the reaction Ir(cyclo[CCHCHCHCH])(CO)2* → Ir(CO)2* + cyclo[CCHCHCHCH]* on Ir(100) was studied in rev-vdW-DF2, where its Ir-C bond length in the transition state (breaking bond) equals 2.88 Å, its magnitude of the TS imaginary frequency with the slab atoms held fixed equals 58 cm-1, its Q_ads^TS (Bader, net) equals -0.36 e and its ZPE correction to the forward barrier equals -0.03 eV.